DFT results

Compound & System & Functional & Shortest bond from adsorbate N to surface Pt [Å] \\
\hline
ZrCp(NMe2)3 adsorbed on bare Pt(111) & associative (non-dissociative) adsorption at 0.94 nm⁻² & rev-vdW-DF2 & 2.15 \\